| crystal | space group | system | method | remark | E − E_bulk per atom at 0 K [eV per atom] | excess energy per unit nominal surface area at 0 K [J/m²] |
|---|---|---|---|---|---|---|
| aluminum (Al) | Fm-3m | free-standing 0.23 nm thick (111) film, number of atomic layers N = 1 | r²SCAN | not checked against measurements | 0.856 | 1.00 |
| nickel disilicide (NiSi2) | Fm-3m | free-standing 1.86 nm thick (111) film, 18 atomic planes, both surfaces ending in Si 0.78 Å above the adjacent Ni plane as cut | r²SCAN | not checked against measurements | 0.100 | 1.15 |